First-principles data

the aqueous cleavage of the Ge-H bond of GeH2(SiH3)-H (a cluster model of SiGe) by HF2⁻ with NH4⁺, 3 further explicit waters, etchant at 1 mol/L, its parts already together, direct path with no adduct
functional: PBE0-D3(BJ)/SMD//B3LYP-D4
remark: this method missed its lab check; the change with temperature is unreliable; ωB97M-V's barriers for Ge and SiGe are far above those from measured etch rates
lg(k/s⁻¹) per bond from Eyring theory at 80 °C and c(preassociated etchant) = 1 mol/L: -7.3

Ga-Zn-O in the amorphous phase (Ga:Zn at. ratio 1:2), Ga atom (bonded to 5 O; 3.33 Å from the defect) at an O vacancy holding one H (charge -1; as H on metal; the missing O was bonded to 4 Zn; nearest metals Zn at 1.7 Å, Zn at 2.0 Å, Zn at 2.3 Å, Zn at 2.7 Å and Zn at 3.3 Å)
functional: HSE06 on r2SCAN geometries
remark: such values missed their lab check; a learned potential made the glass; it may ionize in a larger cell; metals trap two of the electrons, and in HSE06 such forms are almost never as stable as charge +1; includes a lasting rearrangement of the glass; the sign means little, as η is near 1
⁷¹Ga quadrupolar coupling constant C_Q: 25.1 MHz

rock salt tantalum carbide, Heᵢ migration, path: the lowest for long-range travel
functional: RPBE
remark: not checked against measurements
migration energy ΔEm: 0.62 eV
activation volume for migration (positive when the barrier increases with pressure): 2.0 Å³
biaxial strain sensitivity of the activation energy for migration, (001) plane, tension positive, signed minimum over orientations: -260 meV/%
highest slope of migration energy vs. tensile biaxial strain in the (001) plane among hop orientations: 35 meV/%
smallest signed change in migration barrier per unit tensile strain over all orientations, uniaxial stress along [100]: -110 meV/%
largest (most positive) strain coefficient of the migration energy among orientations, under uniaxial tension along [100]: 140 meV/%

the reaction CHNH* → CNH* + H* on Pt(111)
functional: harmonic transition-state theory on optB88-vdW//rev-vdW-DF2
remark: the same calculation in rev-vdW-DF2 missed its lab check on barriers
base-10 logarithm of the forward reaction rate constant in s⁻¹ at 200 °C: 2.7
base-10 logarithm of the forward reaction rate constant in s⁻¹ at 300 °C: 4.6
base-10 logarithm of the forward reaction rate constant in s⁻¹ at 400 °C: 5.9
log10 of the backward rate constant in site⁻¹ s⁻¹ at 300 °C and unit coverages: 2.8

Ga-Zn-O in the amorphous phase (Ga:Zn at. ratio 1:1), O atom (bonded to 1 Ga and 2 Zn; 3.28 Å from the defect) at an O vacancy holding one H (charge +1; as H on metal; the missing O was bonded to 1 Ga and 3 Zn; nearest metals Zn at 1.7 Å, Zn at 2.0 Å, Ga at 2.1 Å, Zn at 2.9 Å and Ga at 3.4 Å)
functional: DFT (r2SCAN)
remark: such values missed their lab check; a learned potential made the glass
nuclear quadrupole coupling constant C_Q of ¹⁷O: 4.44 MHz
asymmetry ηQ of the quadrupole coupling tensor: 0.64

hexagonal lanthanum oxide, complex of a hafnium substitutional on lanthanum and the oxygen self-interstitial (Hf_La–Oᵢ), charge 0, spin 1/2, about Cs symmetry, nucleus: La with 7 O at 2.28 to 2.78 Å, 5.49 Å from the atom with the most spin
functional: PBEsol on HSE06 geometries
remark: this charge is never the stable one; the isotropic part lacks core polarization
isotropic hyperfine constant a_iso of ¹³⁹La: 7.83 MHz
axial component T of the ¹³⁹La A-tensor (A∥ = a_iso + 2T): 1.25 MHz

cubic trinickel aluminide (Pm-3m), randomly distributed substitutional Ni on Al sites, 48% of Al sites or 12.0 defects per 100 total sites, initial magnetic moments parallel
functional: DFT (PBEsol)
typical Al–Al NN distance: 3.47 Å
typical interatomic distance from aluminum to the closest nickel atom: 2.46 Å
typical Ni–Ni NN distance: 2.44 Å

reactant complex of the gas-phase silylation Cu(dmap)2 + SiHCl3 → Cu(SiCl3)(dmap) + Hdmap, doublet; Hdmap: 1-dimethylamino-2-propanol, dmap: 1-dimethylamino-2-propoxide
functional: PW6B95-D3(BJ)//ωB97X-D3(BJ)
remark: not checked against measurements
enthalpy relative to the separated reactants at 298 K: -27.3 kJ mol⁻¹

clean (0001) surface of α-quartz SiO₂, reconstructed into siloxane bridges, Hf atom (in Cl3Hf; bonded to 3 Cl, and to 3 O of the surface) of the adsorbed product of the step HfCl4 → HfCl3* + Cl*, surface concentration Γ = 0.70 nm⁻²
functional: r2SCAN+rVV10
remark: the product may have lower forms
minimum Hf–Cl bond length: 2.30 Å
maximum Hf–Cl bond length: 2.37 Å
smallest r(Hf–O) to a substrate atom: 2.01 Å
length of the longest bond from hafnium to surface oxygen: 2.64 Å
height z (z = 0 at the top heavy atom of the adsorbate-free surface): 1.8 Å

polar tetragonal (P4mm) PbTiO₃(001) slab between the (001) faces of two short-circuited aluminum electrodes, thickness 16 cation planes, TiO₂ at the lower interface and PbO at the upper, fcc Al at the film's in-plane lattice constant, abrupt interfaces, one domain, P↓ pointing away from the top interface
functional: RPBE on r2SCAN+rVV10 geometries
remark: the same calculation in HSE06 missed its lab check; an electrode reconstructed; sensitive to the k-mesh; carriers spilled into the film in r2SCAN+rVV10, so barriers and fields reflect a pinned band edge, not the interface
φBn at the interface where P points from the electrode into the film: 0.23 eV
electron barrier height for polarization directed toward the interface: -0.53 eV
depth of the valence-band maximum below the electrode Fermi level (P away from the interface): 1.46 eV
Schottky barrier for holes ΦBp (P toward the contact): 2.22 eV

zircon (ZrSiO₄), complex of an aluminum substitutional on silicon and an yttrium substitutional on zirconium (Al_Si–Y_Zr), charge -1, spin 1/2, about Cs symmetry, nucleus: Zr with 8 O at 2.11 to 2.28 Å, 2.28 Å from the atom with the most spin
functional: r2SCAN on HSE06 geometries
remark: the isotropic part is numerically unsure by about 3 MHz; the isotropic part lacks core polarization; in a test radical the isotropic part was over 25% off the all-electron value
⁹¹Zr isotropic hyperfine coupling constant: 7.02 MHz

Mg-substituted wurtzite ZnS (41.7% cation-site substitution), zero stress, one Zn₂₈Mg₂₀S₄₈ special quasirandom structure (SQS)
functional: r2SCAN+rVV10
average AIM (Bader) charge of Zn: 0.97 e
average AIM (Bader) charge of Mg: 1.68 e
average AIM (Bader) charge of S: -1.27 e

alpha-gallium oxide, carbon substitutional on oxygen (C_O), orientation-averaged, 1E20 defects/cm3, defect charge -1 e, 1 unpaired e⁻, free-carrier scattering not included
functional: HSE06 (partly with r2SCAN force constants) + T-matrix and Boltzmann transport
remark: the same calculation in r2SCAN missed its lab check on dopants that give free carriers; the defect's scattering is probably a little low; leaves out scattering by the defect's spin or reorientation; the change in the bonds probably reaches beyond the atoms calculated
loss of lattice thermal conductivity (LTC) at room temperature: 5.2 %
added lattice thermal resistivity Δ(1/κL) at room temperature: 3.7 m K/kW

rutile tin dioxide, complex of an antimony substitutional on tin and a tin vacancy (Sb_Sn–V_Sn), charge -2, spin 1/2, about C1 symmetry, nucleus: Sn with 6 O at 2.02 to 2.08 Å, 2.06 Å from the atom with the most spin
functional: DD-PBE0 on HSE06 geometries
remark: not fully relaxed
integrated spin magnetization in the atom's Voronoi volume: -0.007 electrons

rutile germanium dioxide (P4₂/mnm), complex of an aluminum substitutional on germanium and an aluminum substitutional on germanium (Al_Ge–Al_Ge), most favourable atomic arrangement for each defect charge
functional: DD-r2SCAN
remark: the pair may not be bound; not checked against measurements
minimum principal component of the elastic dipole tensor, charge state -2, Fermi level at the valence band maximum (positive for expansion): -0.4 eV
intermediate principal double-force moment of the defect (elastic dipole, positive = expansive), charge -2, Fermi level at the top of the valence band: 1.8 eV
largest principal value of the elastic dipole tensor in charge state -2 with the Fermi level at the VBM (positive for lattice expansion): 2.0 eV

V_N + F near the Al₂SiO₅/GaN(0001) interface, in the GaN, 0.8 Å away from interface 2 with Al₂SiO₅, nitrogen face (000-1)
functional: DFT (r2SCAN)
remark: one site in one model; includes a wider rearrangement of the stack; not checked against measurements
ΔE_rxn for passivation at EF = (EC + EV)/2 of GaN (molecular F₂ reservoir, negative = exothermic): -4.53 eV
passivation reaction energy (negative if exothermic) from HF, releasing 1/2 H₂, Fermi level at mid-gap of GaN: -1.72 eV